{"compound": "melt-quenched amorphous ZnO-SnO2-WO3-SiO2 (27 mol% SnO2, 18 mol% WO3 and 13 mol% SiO2, balance ZnO)", "method": "r2SCAN+rVV10", "remark": "a learned potential made the glass", "harmonic heat capacity (100 K) [J/(g K)]": 0.184, "harmonic heat capacity (150 K) [J/(g K)]": 0.264, "harmonic heat capacity (200 K) [J/(g K)]": 0.325, "harmonic heat capacity (250 K) [J/(g K)]": 0.372, "harmonic heat capacity (300 K) [J/(g K)]": 0.407, "harmonic heat capacity (400 K) [J/(g K)]": 0.455}
{"compound": "melt-quenched amorphous Zn0.2Sn0.2O0.6", "system": "Cl-on-O substitution, mean over sites, Fermi level at the valence band's top, against Cl2 molecules and O2 molecules", "method": "r2SCAN meta-GGA", "remark": "the same calculation in HSE06 failed its lab check; a learned potential made the glass", "formation energy (charge +1) [eV]": 0.26, "formation energy (charge -1) [eV]": 4.12}
{"compound": "melt-quenched amorphous Al2O3-HfO2-SrO-Y2O3 (28.8 mol% SrO, 26.7 mol% Al2O3 and 10.3 mol% Y2O3, balance HfO2)", "method": "r2SCAN+rVV10", "remark": "a learned potential made the glass", "density [g/cm³]": 5.474, "Young's modulus [GPa]": 108.669, "mean coordination of the cations": 5.608, "mean bond length [Å]": 2.174, "formation energy [eV/atom]": -3.488}
{"compound": "amorphous Si3N4", "system": "Nb on Si's site, mean over sites", "method": "HSE06 hybrid DFT", "remark": "this method missed its lab check in oxides; a learned potential made the glass", "vertical level above valence band (charge +1 to 0) [eV]": 2.66, "vertical level below conduction band (charge +1 to 0) [eV]": 1.55, "vertical level above valence band (charge 0 to +1) [eV]": 1.20, "vertical level below conduction band (charge 0 to +1) [eV]": 3.01, "vertical level above valence band (charge 0 to -1) [eV]": 3.82, "vertical level below conduction band (charge 0 to -1) [eV]": 0.39}
{"compound": "melt-quenched amorphous Al2O3-HfO2-SiO2 (36.1 mol% Al2O3 and 15 mol% SiO2, balance HfO2)", "method": "r2SCAN+rVV10", "remark": "a learned potential made the glass", "electronic dielectric constant": 3.33, "static dielectric constant": 11.4}
{"compound": "melt-quenched amorphous Zr0.3333O0.6667", "system": "C interstitial, mean over sites", "method": "HSE06 hybrid DFT", "remark": "this method missed its lab check; a learned potential made the glass; only 1 of 6 sites gave a value", "vertical level above valence band (charge +4 to +3) [eV]": 4.57, "vertical level below conduction band (charge +4 to +3) [eV]": 0.67}
{"compound": "melt-quenched amorphous Te64Se19As17", "method": "r2SCAN+rVV10", "remark": "a learned potential made the glass; this method failed its lab check; its conductivities tend to be low", "Allen-Feldman thermal conductivity (600 K) [W/(m K)]": 0.134}
{"compound": "melt-quenched amorphous Si0.58Al0.42O1.03N0.51", "method": "HSE06 hybrid DFT", "remark": "a learned potential made the glass", "computed gap with tail states [eV]": 4.661}